Computed values

Compound & Case & Functional & Remark & Segregation energy from its most stable site in bulk CoSi2 (negative if bound) [eV] \\
\hline
C at an interstitial site of the asymmetric (1 $\bar{5}$ 5)/($\bar{7}$ $\bar{1}$ 1) grain boundary (Σ17, 61.9°) in fluorite CoSi$_2$ & site at rank 56 of 107 in descending stability according to a machine-learned interatomic potential, solute atoms per area 0.99 nm⁻² & RPBE & not checked against measurements; may depend on the cell's size & 0.31 \\